{"formula": "Ag2O4PTl", "sg": "I-42m", "xc": "HSEsol", "average electron effective mass [m0]": 0.51}
{"formula": "KSSeY", "sg": "R3m", "xc": "TASK", "average electron effective mass [m0]": 0.63}
{"formula": "Ba2ClSb", "sg": "R-3m", "xc": "rSCAN", "average electron effective mass [m0]": 0.43}
{"formula": "Al2BaSe2Te2", "sg": "Cccm", "xc": "MVS", "average electron effective mass [m0]": 0.46}